First-principles data

monoclinic Ag3TlGa2Se6 (C2/m, monoclinic) / PBEsol / formation energy: -0.2 eV atom⁻¹
W2CoPt (Pmmm) / r2SCAN / formation energy: 0.0 eV atom⁻¹
orthorhombic ZrMo3S8 (Imm2, orthorhombic) / rev-vdW-DF2 / formation energy: -1.1 eV atom⁻¹
monoclinic Sc3Ru2Zn4 (C2/m, monoclinic) / PET-OMat-S (machine-learned potential) / formation energy: -0.3 eV atom⁻¹
tetragonal Ta2MnRu3 (P4/mmm, tetragonal) / PET-OMat-S (machine-learned potential) / formation energy: -0.3 eV atom⁻¹
orthorhombic Ta4Au (Fmmm, orthorhombic) / MACE-MPA-0 (machine-learned potential) / formation energy: 0.0 eV atom⁻¹
rhombohedral Ag3TiF7 (R3m, rhombohedral) / PET-MAD-S 1.6 (machine-learned potential) / formation energy: -2.3 eV atom⁻¹
trigonal CsPO2 (P3121, trigonal) / r2SCAN / formation energy: -2.0 eV atom⁻¹
rhombohedral NbReS4 (R3m, rhombohedral) / r²SCAN+D3(BJ) / formation energy: -0.9 eV atom⁻¹
Cs2GeI4 (I4/mmm) / PBEsol / formation energy: -1.2 eV atom⁻¹
monoclinic Mn2PtNi6 (C2/m, monoclinic) / PBEsol / formation energy: -0.1 eV atom⁻¹
orthorhombic ordered AlAs0.75Sb0.25 (I212121, orthorhombic) / MACE-MPA-0+D3(BJ) (machine-learned potential) / formation energy: -0.3 eV atom⁻¹